DFT results

| compound | case | theory | remark | result |
|---|---|---|---|---|
| bare Cu(111) | dimethylbis(methylcyclopentadienyl)hafnium adsorbed on a full inhibitor layer of aniline (bound by aniline → C6H6N* + ½ H2; 5.4 per nm²), less one molecule per cell,, 1.48 nm² cell, gas at 10 Pa | transition-state theory on optB88-vdW//r2SCAN+rVV10 | not checked against measurements; with estimated vibrations | log10 of the equilibrium fractional coverage by the intact molecule, ignoring reactions (250 °C) -6.9 |
| amorphous SiO2 with 4.1 OH per nm² | bis(N,N'-diisopropylacetamidinato)cobalt adsorbed on a full inhibitor layer of (dimethylamino)trimethylsilane (bound by SiMe3(NMe2) + H* → SiC3H9* + C2H7N; 2.8 per nm²), less one molecule per cell,, 1.45 nm² cell, gas at 10 Pa | transition-state theory on optB88-vdW//r2SCAN+rVV10 | not checked against measurements; one patch of a glass that a learned potential made; the slab has a lower form; with estimated vibrations | log10 of the equilibrium fractional coverage by the intact molecule, ignoring reactions (250 °C) -5.3 |
| bare Mo(110) slab | AlCl3 adsorbed on a full inhibitor layer of butanethiol (bound by BuSH → C4H9S* + ½ H2; 5.9 per nm²), less one molecule per cell,, cell footprint 1.54 nm², gas pressure set to 10 Pa | transition-state theory on r2SCAN+rVV10 | not checked against measurements; it binds more strongly between the inhibitors; with estimated vibrations | log10 of the equilibrium fractional coverage by the intact molecule, ignoring reactions (250 °C) -8.7 |
| bare Ru(0001) | H2 adsorbed on a full inhibitor layer of methanethiol (bound by MeSH → CH3S* + ½ H2; 6.3 per nm²), 1.57 nm² cell, gas at 10 Pa | transition-state theory on r2SCAN+rVV10 | this method missed its lab check on layers' densities and losses | log10 of the equilibrium fractional coverage by the intact molecule, ignoring reactions (250 °C) -8.5 |
| TiN(100) (clean surface) | Mo(CO)6 adsorbed on a full inhibitor layer of benzaldehyde (bound by benzaldehyde → benzaldehyde*; 2.2 per nm²), less one molecule per cell,, cell footprint 1.78 nm², gas pressure set to 10 Pa | transition-state theory on r2SCAN+rVV10 | not checked against measurements; its electronic state is in doubt; with estimated vibrations | log10 of the equilibrium fractional coverage by the intact molecule, ignoring reactions (250 °C) -2.6 |
| a-HfO$_2$ with a surface OH coverage of 6.7 per nm² | MoO2Cl2 adsorbed on a full inhibitor layer of 3-hexyne (bound by hexyne + H* → C6H11*; 2.5 per nm²), less one molecule per cell,, cell footprint 1.19 nm², gas pressure set to 10 Pa | transition-state theory on rev-vdW-DF2//r2SCAN+rVV10 | not checked against measurements; one patch of a glass that a learned potential made; with estimated vibrations | log10 of the equilibrium fractional coverage by the intact molecule, ignoring reactions (400 °C) -8.5 |
| RuO$_2$(110) (clean surface) | HfCl4 adsorbed, cell footprint 1.18 nm², gas pressure set to 10 Pa | transition-state theory on rev-vdW-DF2//r2SCAN+rVV10 | this method missed its lab check on desorption; its electronic state is in doubt; r2SCAN+rVV10's magnetism here may be an artefact | log10 of the equilibrium fractional coverage by the intact molecule, ignoring reactions (250 °C) 0.0 |
| bare W(110) slab | H2O adsorbed on a full inhibitor layer of 1-hexyne (bound by BuCCH → C6H9* + ½ H2; 5.4 per nm²), cell footprint 1.48 nm², gas pressure set to 10 Pa | transition-state theory on optB88-vdW//r2SCAN+rVV10 | r2SCAN+rVV10 missed its lab check on layers' densities and losses | log10 of the equilibrium fractional coverage by the intact molecule, ignoring reactions (250 °C) -7.3 |